gaseous BH(NMe2)2, name: bis(dimethylamino)borane; G0W0@ωB97X-D3(BJ)//ωB97X-D3(BJ); EB of occupied level 1 (numbered from the HOMO, degenerate levels grouped): 8.1 eV; EB of occupied level 2 (numbered from the HOMO, degenerate levels grouped): 9.9 eV; EB of occupied level 3 (numbered from the HOMO, degenerate levels grouped): 12.0 eV; EB of occupied level 4 (numbered from the HOMO, degenerate levels grouped): 12.5 eV; EB of occupied level 5 (numbered from the HOMO, degenerate levels grouped): 13.1 eV; EB of occupied level 6 (numbered from the HOMO, degenerate levels grouped): 13.9 eV
wurtzite gallium nitride, B_{Ga}–Fe_{Ga}, charge -1, spin 2, about C1 symmetry, nucleus: B with 4 N at 1.59 to 1.70 Å, part of the defect, 3.13 Å from the atom with the most spin; HSE06 (remark: in a test radical the isotropic part was over 25% off the all-electron value); smallest-magnitude principal value of the ¹¹B hyperfine tensor: -0.18 MHz; intermediate-magnitude principal value of the ¹¹B hyperfine tensor: -0.27 MHz; boron-11 HFC principal value (largest in magnitude): 2.12 MHz; core-polarization correction to the ¹¹B Fermi-contact hyperfine coupling: 0.02 MHz